At the DD-RSH-CAM level, boron substituting for indium in monoclinic InAl₇N₈ [No. 8] (an ordered alloy) shows a distance from the B atom to its nearest neighbour, N (charge +1) of 1.53 Å and a displacement of the B atom from the lattice site (charge +1) of 0.52 Å.